Chevrel-type LuMo₆S₈ was studied in PW91 (remark: doubtful), where its mean density of states in a window of roughly ±0.4 eV centred on E_F equals 0.275 states/eV per atom.

MnBr₂ (space group C2/m) (1.5 GPa) was studied in DFT-PBE, where its max. atomic spin moment m_s equals 4.270 Bohr magnetons. Experimentally, MnBr2 (CdI2 type, P-3m1) at ambient pressure has an ordered moment of 5 μB (for Mn).